Computed values

hydroxylated α-Al<sub>2</sub>O<sub>3</sub>(0001) surface with 15.3 bridging OH groups per nm², band of the antisymmetric deformation of CH3 bonded to Si (mixed with the antisymmetric deformation of CH3 bonded to N; 4 modes per cell) at the reacting site before the step O-H* + O-SiMe2(NMe2)* → (O)2SiMe2* + HNMe2 (earlier: SiMe2(NMe2)2 binds at O-H and loses NMe2 as HNMe2), computational cell 1.4 nm² in area by r2SCAN+rVV10 (remark: such values missed their lab check in r2SCAN+rVV10) → harmonic wavenumber (intensity-weighted mean) 1470 cm-1, harmonic wavenumber with D in place of H 1060 cm-1
amorphous SiO2 with 4.1 OH per nm², band of the torsion of CH3 bonded to C (mixed with the Hf-N stretch of N bonded to two C and Hf; one mode per cell) at the reacting site before the step (O)2Hf(NEtMe)2* + H2O → (O)2Hf(NEtMe)(OH)* + HNEtMe (earlier: Hf(NEtMe)4 binds at O-H and loses NEtMe as HNEtMe, then the grafted group loses NEtMe as HNEtMe to another O-H), 1.5 nm² cell by r2SCAN+rVV10 (remark: such values missed their lab check in r2SCAN+rVV10; one small patch, and a learned potential made the glass; less sure, as it couples to atoms that were held) → harmonic wavenumber 311 cm-1
3C-silicon carbide, B dopant on a Si site adjacent to a B dopant on a Si site (BSi–BSi), 3C polytype, charge -1, Cs symmetry, local vibrational mode: the highest of 4, mostly of atoms other than the defect's B and B, in a phonon gap by RPBE at r2SCAN's lattice (remark: its lab check passed, but had no case like this) → harmonic wavenumber 714 cm-1
cubic Y2O3 (space group Ia-3), Al on Y's site next to F on O's site, charge -1, C1 symmetry, local vibrational mode: the 2nd highest of 2 by PBEsol at r2SCAN's lattice (remark: its lab check passed, but had no case like this; the structure may be metastable in r2SCAN; may lie within the host's longitudinal optical band) → harmonic wavenumber 619 cm-1
H-terminated Si(100)-(2×1) (one H per dimer atom), band of the bend of CH bonded to two C (the 3rd highest in wavenumber of 9 such; 2 modes per cell) at the reacting site after the step Si-H* + SiPh(OMe)3 → Si-SiPh(OMe)2* + MeOH, computational cell 1.2 nm² in area by DFT-PBEsol (remark: the product may have lower forms) → harmonic wavenumber (intensity-weighted mean) 1148 cm-1
hydroxylated (-111)-oriented monoclinic HfO<sub>2</sub> surface with 2.3 × 10¹⁴ terminal and 2.3 × 10¹⁴ bridging OH per cm², gain peak (mostly the bend of CH bonded to two C and Hf; the 4th highest in wavenumber of 4 such) in the infrared difference spectrum (after less before, reacting groups only, field normal to the surface, 20 cm-1 line width) of the step O-H* + HfCp2Cl2 → O-Hf(C5H5)2Cl* + HCl, computational cell 1.3 nm² in area by r2SCAN+rVV10 (remark: such values missed their lab check in r2SCAN+rVV10; other bonds also changed, which the equation doesn't show; the product may have lower forms) → harmonic wavenumber 1036 cm-1
clean Mo(110) surface, band of the antisymmetric deformation of CH3 bonded to Si (2 modes per cell) at the reacting site before the step Cl* + SiMe3* → SiMe3Cl (earlier: SiMe3Cl dissociates at its bond to Cl), computational cell 1.1 nm² in area by r2SCAN+rVV10 (remark: such values missed their lab check in r2SCAN+rVV10) → harmonic wavenumber (intensity-weighted mean) 1436 cm-1, harmonic wavenumber with D in place of H 1038 cm-1
β-Si3N4(0001) with 6.0 NH2 and 6.0 NH per nm², band of the rock of NH2 bonded to Si (mixed with the motion of the slab's own bonds; 7 modes per cell) at the reacting site before the step N-H* + MoF6 → N-MoF5* + HF, 1.5 nm² cell by r2SCAN+rVV10 (remark: such values missed their lab check in r2SCAN+rVV10; other bonds also changed, which the equation doesn't show) → harmonic wavenumber (intensity-weighted mean) 876 cm-1, harmonic wavenumber with D in place of H 701 cm-1
gallium nitride, B dopant on a Ga site adjacent to a Mn dopant on a Ga site (BGa–MnGa), charge 0, C1 symmetry, local vibrational mode: the 9th highest of 9, in a phonon gap by DFT-r2SCAN (remark: its lab check passed, but had no case like this) → harmonic wavenumber 416 cm-1, harmonic wavenumber (¹⁰B in place of ¹¹B at the defect's B) 418 cm-1
amorphous InGaZnO<sub>4</sub> with 6.9 OH/nm², band of the Al-O stretch of O bonded to Al, Ga and In (mixed with the Ga-O stretch of O bonded to Al, Ga and In; the higher in wavenumber of 2 such; one mode per cell) at the reacting site after the step O-H* + O-AlMe2* → (O)2AlMe* + CH4 (earlier: AlMe3 monomer binds at O-H and loses Me as CH4), computational cell 1.2 nm² in area by DFT-PBEsol (remark: such values missed their lab check in r2SCAN+rVV10; one small patch, and a learned potential made the glass; another conformer than in r2SCAN+rVV10; the product may have lower forms) → harmonic wavenumber 747 cm-1
Cl/Ge(001)-(2×1) (fully covered apart from the reacting sites), band of the umbrella of SiH3 bonded to Ge (one mode per cell) at the reacting site after the step SiH4(g) → SiH3* + H* (at the two atoms of one dimer (bare Ge and bare Ge)), computational cell 2.6 nm² in area by DFT-PBEsol (remark: the product may have lower forms) → harmonic wavenumber 780 cm-1
zincblende SiGe, O interstitial adjacent to an O interstitial (O<sub>i</sub>–O<sub>i</sub>), an ordered alloy, charge 0, Cs symmetry, local vibrational mode: the 2nd highest of 7, mainly a stretch of Si-O by PBEsol at r2SCAN's lattice → harmonic wavenumber (64-site cell, one k-point) 884 cm-1
HfZrO4 (space group Pc), N on O's site next to Ti on Hf's site, polar orthorhombic phase, Hf and Zr in alternate (001) planes, charge +3, at a 3-fold site of O, C1 symmetry, local vibrational mode: the only one by PBEsol at r2SCAN's lattice (remark: its lab check passed, but had no case like this) → harmonic wavenumber 946 cm-1
clean Ru(0001) surface, band of the wag of H bonded to Ru and Si (2 modes per cell) at the reacting site after the step SiH3(NiPr2) → SiH3* + NiPr2*, computational cell 1.0 nm² in area by r2SCAN+rVV10 (remark: such values missed their lab check in r2SCAN+rVV10; the product may have lower forms) → harmonic wavenumber (intensity-weighted mean) 486 cm-1, harmonic wavenumber with D in place of H 347 cm-1
clean Ir(111) surface, band of the antisymmetric deformation of CH3 bonded to C (4 modes per cell) at the reacting site after the step ZnEt2 → ZnEt* + Et*, computational cell 1.0 nm² in area by r2SCAN+rVV10 (remark: such values missed their lab check in r2SCAN+rVV10; noisy force constants; the product may have lower forms) → harmonic wavenumber (intensity-weighted mean) 1456 cm-1, harmonic wavenumber with D in place of H 1057 cm-1
NH<sub>2</sub>/H-terminated AlN(10-10) (one NH<sub>2</sub> on each surface Al, one H on each surface N), band of the rock of NH2 bonded to Hf (mixed with the antisymmetric Hf-N stretch of NH2 bonded to Hf; the higher in wavenumber of 2 such; one mode per cell) at the reacting site before the step N-H* + N-Hf(NH2)3* → (N)2Hf(NH2)2* + NH3 (earlier: HfCl4 binds at N-H and loses Cl as HCl, then NH3 replaces the grafted group's Cl with NH2, releasing HCl (three times)), computational cell 0.9 nm² in area by r2SCAN+rVV10 → harmonic wavenumber 609 cm-1